Simulation summary

| Compound | Symmetry | Case | Functional | Remark | Result |
|---|---|---|---|---|---|
| HfSnS2Se2 | P3m1 | - | PET-OMat-S+D3(BJ) (machine-learned potential) | - | volume 23.6 A^3/atom |
| NiPd | P-6m2 | +2.25% biaxial (10-10) strain at constant perpendicular cell length | SCAN | doubtful: the cells may be in different spin or electronic states, so their differences needn't come from the stated change | density of states within about 0.2 eV of the Fermi energy 1.947 states/eV per atom; avg. Fermi velocity v_F 2.195 10⁵ m/s; spin polarization around the Fermi energy -86.12 %; largest local spin magnetic moment μ_spin 0.956 μ_B |